Calculated properties

hydroxylated w-ZnO(0001) with a bridging OH coverage of 5.6 nm⁻², C atom (in C2H5O3Zn; bonded to 3 H and C) of the adsorbed product of the step O-ZnEt* + O3 → O-Zn(OOOEt)* (earlier: ZnEt2 binds at O-H and loses Et as C2H6), adsorbate coverage of 0.92 per nm²; HSE06 ΔSCF on r²SCAN+rVV10 geometries (remark: its lab check passed, but had no case like this; the slab has an unscreened polarization field; the slab's own field lowers the top's lines by roughly 0.2 eV against the substrate's; the product may have lower forms); C 1s XPS peak position on a binding-energy scale zeroed at the adsorbate-free surface's vacuum level and calibrated with one measured line 288.57 eV
amorphous TiO2 with 4.1 OH/nm², reaction O-H* + HfCl4 → O-HfCl3* + HCl at a full inhibitor layer of butanethiol (bound by BuSH + OH* → C4H9S* + H2O; 2.7 per nm²), at a gas pressure of 10 Pa, in a 1.46 nm² simulation cell; transition-state theory on rev-vdW-DF2//r²SCAN+rVV10 (remark: not checked against measurements; an unconfirmed saddle; one patch of a glass that a learned potential made; with estimated vibrations); Arrhenius activation energy of the surface reaction starting from the adsorbed state at 250 °C 0.87 eV; base-10 logarithm of the unimolecular rate constant from the adsorbed state in s⁻¹ at 250 °C 4.7; log10 of the back-reaction rate constant in s⁻¹ at 250 °C 12.0; decadic logarithm of the reaction probability per incident molecule at 250 °C 0.0
amorphous mixed oxide of indium, gallium and zinc in the atomic proportions 2:1:1, O atom (bonded to 1 In, 1 Ga and 1 Zn; 1.64 Å from the defect) at interstitial H (charge +1; as a hydroxyl; nearest metals Ga at 2.4 Å, In at 2.5 Å, Zn at 2.6 Å, In at 2.6 Å and Zn at 3.0 Å); DFT-r2SCAN (remark: not checked against measurements; a learned potential made the glass; without the cell's charged background, about 0.2 eV higher per unit of positive charge; with the core hole its sign may differ); initial-state O 1s core-level binding energy shift relative to the O average in the defect-free film 0.16 eV; initial-state O 1s core-level shift (CLS) from the same atom's binding energy in the pristine structure 0.27 eV
first transition state in the aqueous cleavage of the Si-Si bond of Si(OH)-Si across the dimer of a nine-atom cage cut from Si(100) and capped with H (a cluster model of silicon) by water, 3 further explicit waters, in pure water, direct path with no adduct; at this point: Si-O forms, Si-Si breaks and H transfer; B3LYP-D4/C-PCM; distance between the central Si and the leaving Si 2.826 Å; imaginary frequency magnitude 584 cm-1; d(Si–O) of the forming bond 1.857 Å; attack angle relative to the bond to the leaving group 173 deg
β-Si3N4(0001) with 6.0 NH2 and 6.0 NH per nm², reaction N-H* + N-SiH3* → (N)2SiH2* + H2 (later ligand exchange; following N-H* + SiH3(NiPr2) → N-SiH3* + HNiPr2; the grafted Si is bonded to one NH of the surface), 1.50 nm² cell; r²SCAN+rVV10; Bader charge on the reacting Si atom in the transition state 2.98 e
AlH(acac)(a) → AlH(a) + acac(a) on ruthenium(0001), acac: acetylacetonate; harmonic transition-state theory on optB88-vdW//rev-vdW-DF2 (remark: the same calculation in rev-vdW-DF2 missed its lab check on barriers); log10 kf(200 °C) in s⁻¹ -2.5; log10 kf(300 °C) in s⁻¹ 0.0; log10 kf(400 °C) in s⁻¹ 1.7; log10 of the reverse rate constant in s⁻¹ at 300 °C, per site at unit coverages 10.7
(101) surface of α-cristobalite SiO2 with 4.9 Q³ silanols/nm², band of the C-C stretch of CH bonded to two C and Ru (mixed with the skeletal bend at Ru bonded to five C and two O; the lower in wavenumber of 2 such; one mode per cell) at the reacting site after the step O-H* + RuCp2 → O-Ru(C5H5)* + CpH, 1.6 nm² surface cell; DFT-PBEsol (remark: such values missed their lab check in r2SCAN+rVV10; the product may have lower forms); harmonic wavenumber 1106 cm-1
an isolated pair of neutral O and Pt atoms, lowest electronic state found, classical scattering by the repulsive part of the potential, by centre-of-mass energy; scalar-relativistic r²SCAN (remark: not checked against measurements); elastic momentum-transfer cross section Qm at 100 eV 2.85 Å²; elastic momentum-transfer cross section Qm at 300 eV 1.79 Å²; elastic momentum-transfer cross section Qm at 1000 eV 0.955 Å²; elastic momentum-transfer cross section Qm at 3000 eV 0.466 Å²
amorphous mixed oxide of indium, gallium and zinc in the atomic proportions 4:1:1, Ga atom (bonded to 5 O; 3.44 Å from the defect) at interstitial H (charge +1; as a hydroxyl; nearest metals In at 2.7 Å, In at 2.8 Å, In at 2.9 Å, In at 3.0 Å and In at 3.1 Å); LAK on r²SCAN geometries (remark: such values missed their lab check; a learned potential made the glass; includes a lasting rearrangement of the glass); NQCC C_Q for Ga-71 15.4 MHz
periclase (magnesium oxide), substitutional nitrogen on the oxygen site, charge +2, spin 1/2, about C2v symmetry, nucleus: O with 6 Mg at 2.10 to 2.16 Å, 2.72 Å from the atom with the most spin, mean of 4 alike; DD-PBE0 on HSE06 geometries (remark: this charge is never the stable one; the sign means little, as η is near 1); CQ(¹⁷O) 0.81 MHz
interstitial O in amorphous Ga-Zn oxide (Ga:Zn = 1:5), at a site where it rests at charge 0 as a peroxide ion, with O bonded to Ga at 1.93 Å, Zn at 2.03 Å, Zn at 2.18 Å, and O bonded to Zn at 2.07 Å, Ga at 2.25 Å; DFT-r2SCAN (remark: a learned potential made the glass; not checked against measurements, and a related check on crystals missed; one site in one model); trap level Et − Ev (0/2−) 0.27 eV
diffusion of the Si vacancy along the coincidence interface of tetragonal MoSi2(110) with Ru(0001), commensurate 7:19 supercell, rotated 4.2°, with Ru strained 1.6%/1.3%; DFT-r2SCAN (remark: this method missed its lab check; an idealized interface); defect segregation energy with respect to bulk MoSi2 (negative = bound) -1.28 eV
Au(100) surface carrying 0.7 adsorbed bromine atoms per nm², with no termination before adsorption, reaction 1/2 Br2(g) → Br(surface), 1.34 nm² supercell; r²SCAN+rVV10 (remark: this method missed its lab check); mean energy of reaction for building up this coverage from zero -1.54 eV
perovskite compound BaZrO3, (110) film at +2% biaxial strain, space group Ibam, pseudocubic axes a ≤ b, single domain at 0 K and fixed strain; DFT-PBEsol (remark: not checked against measurements); out-of-plane dielectric constant between fields of ±1 MV/cm 52.1; change in out-of-plane polarization from 0 to 1 MV/cm 4.52 μC cm⁻²; out-of-plane energy storage density at 1 MV/cm 2.25 J/cm³
O_Si in NbSi2(10-12) (Si termination, depth 0.4 Å), structural relaxation displaces oxygen from the site; RPBE on rescaled rev-vdW-DF2 geometries (remark: the same calculation in rev-vdW-DF2 missed its lab check on pure metals); energy to replace one silicon atom with oxygen, using gaseous H2O minus H2 as the source and solid silicon as the sink -0.28 eV; energy of the impurity at this site relative to the same kind of site 4.1 Å deep (negative means more stable here) -3.32 eV
tetragonal SrNb4O6 [P4/mmm], at the r2SCAN equilibrium geometry; DFT-r2SCAN; ballistic-limit conductance per cross-sectional area, current crossing the (001) plane 0.0435 ×10¹⁵ S/m²; ballistic-limit conductance per cross-sectional area, current crossing the (100) plane 0.358 ×10¹⁵ S/m²; ballistic-limit conductance per cross-sectional area, current crossing the (110) plane 0.361 ×10¹⁵ S/m²; ballistic-limit conductance per cross-sectional area, current crossing the (101) plane 0.347 ×10¹⁵ S/m²; ballistic-limit conductance per cross-sectional area, current crossing the (111) plane 0.355 ×10¹⁵ S/m²